DFT results

PET-OMat-S (machine-learned potential) run on LaCo3NiZn (space group P-6m2, #187) finished: mixing energy relative to LaNi4Zn and LaCo4Zn in the P-6m2 structure = 10.31 meV/atom